First-principles data

(11-20) hexagonal TiCu surface (space group P-6m2), slab thickness = 6.8 Å by DFT (PBE) -> mean nearest-neighbor separation 2.608 angstrom, slab thickness between the outermost nuclei 5.416 angstrom, minimum nearest-neighbour distance 2.575 angstrom
W2MoGe2Si4 (space group Imm2), (010) surface, 14.7 Å film by DFT (PBE) -> surface energy σ 2.17 J/m2
(001) tetragonal IrPd₂NiGe₂ surface (space group P-4m2), slab thickness = 19.3 Å by DFT (PBE) -> density of states within about 0.2 eV of the Fermi energy 0.466 states/eV per atom
AgCdSb3 (space group I4mm), sheet, 1 layer by DFT (LDA) (remark: doubtful) -> work function 4.86 eV
Li15Si4 (space group I-43d), neutral Si interstitial, 38-atom cell, Li-rich by DFT (PBE) -> ΔE_f 1.35 eV
(100) tetragonal LaPd₂Sb₂ surface (space group P4/nmm), slab thickness = 4.7 Å by DFT (PBE) -> density of states within about 0.2 eV of the Fermi energy 0.591 states/eV per atom
(110) cubic Co₂FeSi surface (space group Fm-3m), slab thickness = 7.8 Å by DFT (r2SCAN) -> net magnetization 1.37 μB per atom
(11-20) rhombohedral YTaC₂ surface (space group R-3m), slab thickness = 8.1 Å by DFT (LDA) -> surface energy σ 2.88 J/m2
Hf2Zr2CN3 (space group P-3m1) by DFT (PBEsol) -> formation energy per atom -1.66 eV/atom
rhombohedral BiSbSeTe₂ (space group R3m), sheet, 3-layer-thick film by DFT (LDA) (remark: doubtful) -> electron affinity χ 4.81 eV
rhombohedral GeBiSbTe₄ (space group R3m), sheet, 1-layer by HSE06@PBE (remark: doubtful) -> electron affinity χ 4.20 eV
cubic Co (space group Fm-3m), ruthenium on a lattice site, with 12.5% ruthenium by DFT (PBE) -> a-axis lattice constant 3.572 angstrom, mean dopant–neighbour distance over the 12 closest atoms 2.526 angstrom
(11-20) trigonal BaSi₂ surface (space group P-3m1), slab thickness = 8.2 Å by DFT (PBE) -> density of states within about 0.2 eV of the Fermi energy 0.395 states/eV per atom
HfW3O8 (space group Pmmm) by DFT (PBEsol) -> theoretical VBM–CBM gap 0.00 eV
3R-MoSe₂ (space group R3m), sheet, 4-layer-thick film by optB88-vdW (remark: doubtful) -> ionization energy 5.10 eV
monoclinic Ge₄S₂TeSe (space group Pm), neutral germanium-on-selenium antisite defect, 32-atom supercell by rVV10 -> mean outward relaxation of the nearest neighbours around the defect 0.054 angstrom, maximum atomic displacement in the host lattice 0.153 angstrom